Computed values

InAuDy (P-62m) by PBEsol, harmonic → mean force constant of Au by PBEsol 97 N/m
Li3NaSiO4 (I4/m) by r2SCAN → density 2.52 g/cm³, energy above competing phases 12 meV/atom, cohesive energy 4.93 eV/atom
SnZr3 (Cmcm) by r2SCAN → energy above competing phases 25 meV/atom
Tl2TeO3 (P-3) by r2SCAN+rVV10 → magnetic moment 0.00 μB/atom
MgAl2Se4 (Fd-3m) by r2SCAN+rVV10 → density 4.24 g/cm³, energy above competing phases 33 meV/atom, cohesive energy 3.99 eV/atom
Ti3N3ICl2 (Pmmm) by optB86b-vdW → volume 17.7 Å³/atom
clinopyroxene MgCaGe2O6 by r2SCAN → formation energy -2.46 eV/atom
LaPdBi2 (P4/nmm) by r2SCAN+rVV10 → volume 27.1 Å³/atom